Computed values

compound, space group, system, functional, Ga Bader charge q (ground state) [e], Bader charge difference Δq of Ga (defective minus pristine crystal) [e]
wurtzite GaN, P63mc, "Mg on Ga's site next to a vacancy of N, charge +2, atom: Ga with 3 N at 1.87 Å, 2.3 Å from the defect", DFT (r2SCAN), 1.47, -0.14